PBE0-D3(BJ) on r2SCAN+rVV10 geometries run on LaAlO3 in non-crystalline form, one Ne atom, at one cell's bottleneck, in a ring of 1 Al, 3 La and 4 O atoms, centred 1.68 Å from the nearest atom of the undisturbed glass, closest contact Ne to O 2.40 Å (remark: not checked against measurements; a learned potential made the glass; bonds of the glass change) finished: barrier to permeation (highest point of the easiest path through the glass, relative to the free gas) = 1.71 eV
transition-state theory on rev-vdW-DF2 with r2SCAN+rVV10's prefactor run on a single Na adatom on bare Si(100), with buckled dimers (p(2×2)) (remark: the same calculation in r2SCAN+rVV10 missed its lab check on barriers; the search for paths was incomplete; probably depends on the cell's size; only a scale, as the barrier is under 3 kT) finished: rate per path of hopping in the second easiest direction (400 °C) = 6.2e+10 s⁻¹
r2SCAN on HSE06 geometries run on monoclinic HfO2, complex of O-site C and Hf-site Y, charge 0, spin 1/2, on the O site with 3 Hf at a mean 2.08 Å, about C1 symmetry, nucleus: Hf with 6 O at 2.07 to 2.27 Å and 1 C at 2.23 Å, 2.23 Å from the atom with the most spin (remark: the isotropic part lacks core polarization) finished: isotropic ¹⁷⁷Hf hyperfine coupling a = -26.4 MHz, axial ¹⁷⁷Hf hyperfine coupling b (A∥ = a + 2b) = 1.01 MHz
optB88-vdW//rev-vdW-DF2 run on I-loss step SiH2I* → SiH2* + I* on the ScSi(010) slab (Sc/Si-terminated, bulk cell edges c < a < b) (remark: the same calculation in rev-vdW-DF2 missed its lab check; a bond is so stretched that an adsorbate may be little more than its pieces) finished: activation barrier from the adsorbed reactant = 0.12 eV